- La3Ni2B2N3 (space group I4/mmm): DFT (r2SCAN) plasma frequency 4.17 eV, rms Fermi velocity 5.15 ×10⁵ m/s, resistivity times mean free path 15.0 ×10⁻¹⁶ Ω m², lowest plasma frequency 2.52 eV, highest plasma frequency 4.79 eV, resistivity times mean free path along best axis 11.4 ×10⁻¹⁶ Ω m²
- orthorhombic FrCuNiF6 (space group Imma, No. 74): r2SCAN+U plasma frequency 0.35 eV, rms Fermi velocity 1.04 ×10⁵ m/s, resistivity times mean free path 464 ×10⁻¹⁶ Ω m², lowest plasma frequency 0.22 eV, highest plasma frequency 0.41 eV, resistivity times mean free path along best axis 334 ×10⁻¹⁶ Ω m²
- rhombohedral Mg2RhCu2 (space group R-3m, No. 166): DFT (r2SCAN) plasma frequency 5.83 eV, rms Fermi velocity 7.15 ×10⁵ m/s, resistivity times mean free path 10.5 ×10⁻¹⁶ Ω m², lowest plasma frequency 5.81 eV, highest plasma frequency 5.84 eV, resistivity times mean free path along best axis 9.89 ×10⁻¹⁶ Ω m²
- Sr2Au4GaGe3 (space group P-4m2): DFT (r2SCAN) plasma frequency 5.14 eV, rms Fermi velocity 7.36 ×10⁵ m/s, resistivity times mean free path 14.2 ×10⁻¹⁶ Ω m², lowest plasma frequency 4.40 eV, highest plasma frequency 5.47 eV, resistivity times mean free path along best axis 12.6 ×10⁻¹⁶ Ω m²